DFT results

Compound  Space group  Case  Method  Remark  Result
β-Si3N4(0001) with 6.0 OH/nm² and 6.0 NH/nm²  -  reaction O-H* + Ru(EtCp)(dmpd) → O-Ru(EtCp)* + Hdmpd (Ru(EtCp)(dmpd) = (2,4-dimethylpentadienyl)(ethylcyclopentadienyl)ruthenium), 1.50 nm² cell, gas at 10 Pa  transition-state theory on r2SCAN+rVV10  not checked against measurements; the slab has a lower form  Arrhenius activation energy of desorption of the gaseous product (250 °C) 1.57 eV; log10 of the prefactor of desorption of the gaseous product in s⁻¹ (250 °C) 20.9; log10 of the rate constant of desorption of the gaseous product in s⁻¹ (250 °C) 5.8
amorphous SiO2 with a methylated surface, used as a model of SiOCH, having 2.8 Si-CH3 and 1.4 OH per square nanometer  -  reaction [C2H3O2]* + Hf(NMe2)4 → NMe2* + [C2H3O2]Hf(NMe2)3 (Hf(NMe2)4 = tetrakis(dimethylamido)hafnium) at a full inhibitor layer of acetic acid (bound by AcOH + OH* → C2H3O2* + H2O; 0.7 per nm²), 1.45 nm² cell  optB88-vdW//r2SCAN+rVV10  not checked against measurements; a higher saddle may lie on the way; an unconfirmed saddle; one patch of a glass that a learned potential made; the slab may have a lower form  transition-state energy (relative to the separated reactants) 0.09 eV; activation barrier (from the adsorbed state) 1.18 eV
Mo5Si3  I4/mcm  off-center Cl on Mo's site, the 4b Mo site  RPBE + defect scattering theory  not checked against measurements  residual resistivity in the dilute limit (averaged over directions) 57.6 μΩ cm per at.%
the reaction (Cp)* → cyclo[CCHCHCHCH]* + H* on Ni/Si-terminated NiSi(111)  -  -  optB88-vdW//rev-vdW-DF2  the same calculation in rev-vdW-DF2 missed its lab check  activation barrier from the adsorbed reactant 1.65 eV
bilayer of α-In2Se3-type Ga2S3 (fourfold side down) on α-In2Se3-type Ga2S3 (fourfold side up) in AcBbA CbBaC stacking  -  sites lettered from the bottom, anions in capitals  rev-vdW-DF2  not checked against measurements  valence band maximum relative to the vacuum above -6.956 eV; conduction band minimum relative to the vacuum above -5.469 eV
gas-phase dissociative ionization e⁻ + ZnMe(OMe) → ZnMe⁺ + OCH3 + 2 e⁻  -  -  PBE0-D3(BJ)//ωB97X-D3(BJ)  not checked against measurements  thermochemical threshold energy at 0 K 10.80 eV
SF6 adsorbed on hydroxylated monoclinic ZrO2(-111), with 4.5 bridging OH per nm²  -  coverage 0.75 per nm², intact  HSE06-D3//r2SCAN+rVV10  not checked against measurements  adsorption energy (negative if bound) -0.39 eV
InGaZnO4 (amorphous, low density, 4.75 g/cm³)  -  Ga atom (bonded to 4 O; 3.14 Å from the defect) at interstitial H (charge -1; as a hydroxyl; nearest metals In at 2.6 Å, Zn at 2.7 Å, In at 2.7 Å, Ga at 3.0 Å and Ga at 3.1 Å)  r²SCAN  not checked against measurements; a learned potential made the glass; metals trap two of the electrons, and in HSE06 such forms are almost never as stable as charge +1; without the cell's charged background, about 0.2 eV higher per unit of positive charge; with the core hole its sign may differ  initial-state Ga 1s binding-energy shift (relative to its element's mean in the defect-free film) 0.10 eV; initial-state Ga 1s binding-energy shift (relative to the same atom without the defect) -0.01 eV
ZnO  -  Ga-for-Zn substitution, charge +1, no free-carrier scattering, averaged over directions  HSE06 (partly with r2SCAN force constants) + T-matrix and Boltzmann transport  the same calculation in r2SCAN missed its lab check on dopants that give free carriers; the defect's scattering is probably a little low  lattice thermal conductivity at 300 K (1e17 defects/cm³) 54.1 W/(m K); lattice thermal conductivity at 300 K (1e18 defects/cm³) 54.1 W/(m K); lattice thermal conductivity at 300 K (1e19 defects/cm³) 53.7 W/(m K); lattice thermal conductivity at 300 K (1e20 defects/cm³) 50.0 W/(m K); lattice thermal conductivity at 300 K (1e21 defects/cm³) 33.6 W/(m K)
wurtzite AlN  P63mc  Ge on Al's site, net spin 0 μB at charge +1 and 1 μB at charge 0  DD-r2SCAN  one charge is never the lowest (negative U); from an extrapolated curve; such values missed their lab check  relaxation energy (charge 0, from the geometry of charge +1) 1.46 eV; Huang Rhys factor (charge 0, from the geometry of charge +1) 30
formation of neutral [Co(HO2)(OH)(H2O)4] and H⁺ from the [Co(HO2)(H2O)5]⁺ cation in water  -  ligand, in any protonation state: peroxide  ωB97M-V/C-PCM//B3LYP-D4 with no outer waters and a literature proton hydration energy  the same calculation in ωB97M-V/SMD missed its lab check  pKa at 25 °C 11.0
amorphous Ga2O3  -  Ga atom (bonded to 4 O; 3.35 Å from the defect) at an O vacancy holding two H (charge +2; as one H on metal and a hydroxyl; the missing O was bonded to 4 Ga; nearest metals Ga at 1.8 Å, Ga at 2.1 Å, Ga at 2.2 Å, Ga at 2.4 Å and Ga at 3.3 Å)  r²SCAN  not checked against measurements; a learned potential made the glass; without the cell's charged background, about 0.2 eV higher per unit of positive charge; with the core hole its sign may differ  initial-state Ga 1s binding-energy shift (relative to its element's mean in the defect-free film) 0.21 eV; initial-state Ga 1s binding-energy shift (relative to the same atom without the defect) 0.14 eV
wurtzite GaN with Sc on 41.7% of the cation sites  -  (0001) film at +2% biaxial strain, one quasi-random Ga28Sc20N48 cell  GGA-PBEsol  the same calculation in r2SCAN+rVV10 missed its lab check  optical permittivity perpendicular to c 6.43; optical permittivity along c 6.71
clean α-Al2O3(0001) surface  -  band of the rock of CH3 bonded to N (the 2nd highest in wavenumber of 3 such; one mode per cell) at the reacting site after the step SiMe3(NMe2) → SiMe3* + NMe2*, 1.4 nm² cell  GGA-PBEsol  not checked against measurements; the product may have lower forms; rough, from few k-points  infrared intensity (per cell, summed over both in-plane directions) 1.2 km/mol
amorphous mixed oxide of indium, gallium and zinc in the atomic proportions 5:1:3  -  In atom (neighbours O at 2.05, 2.11, 2.13, 2.14 and 2.28 Å; nearest metal Zn at 3.13 Å), defect-free, quenched sample 3  HSE06 ΔSCF on r2SCAN geometries  not checked against measurements; a learned potential made the glass  core-level In 3d binding-energy shift (relative to its element's mean in the defect-free film) -0.17 eV
clean (0001) facet of Ru  -  reaction MoCl5 → MoCl4* + Cl* at a full inhibitor layer of acetylacetone (enol) (bound by Hacac → C5H7O2* + ½ H2; 2.5 per nm²), 1.57 nm² cell, gas at 10 Pa  transition-state theory on optB88-vdW//r2SCAN+rVV10  not checked against measurements; from a constrained structure, not a true saddle; its electronic state is in doubt; the adsorbed precursor is ionized, so this holds only at about one per cell; the inhibitors move aside, over an unknown barrier; the rate leaves out the wait in a deeper state, so may be far too fast; the top may be a constrained point on the way into the layer; with estimated vibrations  Arrhenius activation energy of the reaction from the adsorbed state (400 °C) 0.78 eV; log10 of the rate constant of the reaction from the adsorbed state in s⁻¹ (400 °C) 6.6
gaseous WMe5  -  name: pentamethyltungsten  ωB97M-V//ωB97X-D3(BJ)  -  change in the cation's energy on relaxing from the neutral's geometry -0.19 eV
Cl/Si0.5Ge0.5(100)-(2×1) (one Cl per dimer atom) + 19.6 O(ads) per nm²  -  1.23 nm² cell  r2SCAN+rVV10  a rebuilt layer, which a real surface needn't reach; one random arrangement of the alloy  mean Bader charge (added O bonded to 2 Si) -1.69 e; mean O-Si bond length (added O bonded to 2 Si) 1.620 Å
Os  P63/mmc  free-standing 1.16 nm diameter [10-10] nanowire, 36 atoms per repeat  r²SCAN  not checked against measurements; magnetic here, unlike the bulk, perhaps spuriously  excess energy over the bulk crystal (0 K) 1.219 eV/atom; excess energy per nominal surface area (0 K) 4.05 J/m²
gaseous Zr(NH2)(NMe2)2  -  name: amidobis(dimethylamido)zirconium  PBE0-D3(BJ)//ωB97X-D3(BJ)  not checked against measurements  vertical ionization energy 5.38 eV; adiabatic ionization energy 5.33 eV; adiabatic electron affinity 0.01 eV; anion vertical detachment energy 0.16 eV
monoclinic HfO2  P21/c  Pd on Hf's site, net spin 2 μB at charge +2 and 1 μB at charge +1  HISS  -  mass-weighted displacement ΔQ between the charge states (+2/+1) 3.45 amu^½ Å; largest displacement of an atom between the charge states (+2/+1) 0.17 Å
the gas-phase dissociative electron attachment e⁻ + GaMe2(OAc) → GaMe(OAc)⁻ + CH3  -  -  r2SCAN-D4//ωB97X-D3(BJ)  not checked against measurements  thermochemical threshold energy at 0 K 1.71 eV
OH adsorbed on bare θ-TaN(0001), ending in Ta  -  coverage 1.12 per nm², intact  r2SCAN+rVV10 in VASP  this method missed its lab check; the surface is metastable, as it has a lower form; at best metastable, as a reacted form is lower in r2SCAN+rVV10  adsorption energy (negative if bound) -5.70 eV
polar orthorhombic (Pca21) ZrO2 with Ti on 9.38% of the cation sites  -  stress-free, one quasi-random Zr29Ti3O64 cell, uniform polarization reversal with the polar and spacer layers swapping roles  r2SCAN+rVV10  -  mean travel of the anions relative to the cations 0.519 Å; effective charge of an anion over its travel -1.96 e
gas-phase reaction between SiHCl3 and SiF2 yielding the insertion product SiHCl2SiClF2  -  -  ωB97X-D3(BJ)  -  Si-Cl distance (reacting bond in the first reactant) 2.03 Å; Si-Cl Mayer bond order (reacting bond in the first reactant) 1.22; Hirshfeld charge on the Si in the first reactant 0.35 e
zinc-blende GaAs  F-43m  Re on Ga's site  DD-RSH-CAM  a charge may not be stable  lowest stable charge -1 e
polar orthorhombic (Pca21) HfO2 with Ca on 3.12% of the cation sites and compensating vacancies on 1.56% of the O sites  -  clamped to the polar phase's (111) plane at +2% biaxial strain, in its own lowest orientation, one quasi-random Hf31CaO63 cell  r²SCAN  not checked against measurements  energy relative to the polar Pca21 film 0.0 meV per formula unit
*SiClF → *SiF + *Cl on the Si/Ti-terminated Ti5Si3(0001) facet  -  -  harmonic transition-state theory on RPBE//rev-vdW-DF2  the program warned about an electronic state; its magnetic state may differ from rev-vdW-DF2's; the barrier may be too low, as DFT didn't follow the whole path  log10 of the forward rate constant in s⁻¹ (200 °C) 9.5; log10 of the forward rate constant in s⁻¹ (300 °C) 10.2; log10 of the forward rate constant in s⁻¹ (400 °C) 10.7
clean (111) facet of Cu  -  inhibitor layer of CF3COOH (bound by CF3COOH → C2O2F3* + ½ H2), 1.48 nm² cell  r2SCAN+rVV10  this method missed its lab check on layers' densities and losses  reaction energy per added molecule (from 0 to 0.7 per nm²) -0.92 eV; reaction energy per added molecule (from 0.7 to 1.3 per nm²) -1.02 eV; reaction energy per added molecule (from 1.3 to 2 per nm²) -0.96 eV; reaction energy per added molecule (from 2 to 2.7 per nm²) -1.03 eV; reaction energy per added molecule (from 2.7 to 3.4 per nm²) -1.02 eV; reaction energy per added molecule (from 3.4 to 4 per nm²) -1.14 eV
process e⁻ + Co(NH2) → Co⁻ + NH2 (DEA, gas phase)  -  -  PBE0-D3(BJ)//ωB97X-D3(BJ)  not checked against measurements  thermochemical threshold energy at 0 K 1.84 eV
rutile TiO2 with 2 Al_Ti and 1 V_O per 8-f.u. cell  -  lowest arrangement found, (101) film at +2% biaxial strain, space group P1  r2SCAN+rVV10  not checked against measurements  share of O in the valence band edge 0.97; share of Ti in the conduction band edge 0.89; share of O in the conduction band edge 0.09
TiN  Fm-3m  isolated [111] nanowire with a diameter of 0.94 nm, made, 54 atoms per repeat, as Ti27N27  PBEsol on rescaled r2SCAN geometries  this method missed its lab check on elements' work functions  work function 3.21 eV